Calculated properties

LC-ωPBE gives a neutral O vacancy defect (Vac(O)) (site 3 of 4) in orthorhombic HBiSe₂O₆ [Cmc2₁, orthorhombic] (60-atom simulation cell) a computed maximum bandgap in the neighbourhood of the Fermi energy of 8.594 eV and a computed energy gap between occupied and unoccupied states of 8.594 eV.
DFT (LDA) predicts that a (11-20) film of ScCuO₂ (thickness ~10 Å, In replacing the outermost Sc atoms) has an ionisation energy of 4.91 eV.
SCAN0 gives orthorhombic Mo₂S₃Te [Pmm2, orthorhombic] a computed maximum bandgap in the neighbourhood of the Fermi energy of 1.579 eV and a computed energy gap between occupied and unoccupied states of 1.579 eV.
DFT-r2SCAN predicts that orthorhombic BaAu₃In₃ [Pmmn, orthorhombic] has a cell volume per atom of 24.3 Å3/atom.